Calculated properties

* InAu4Mn [P4/mmm, tetragonal]: r²SCAN normalized volume derivative of the magnetic moment, (V/M)(dM/dV) 0.25, bulk modulus 111 GPa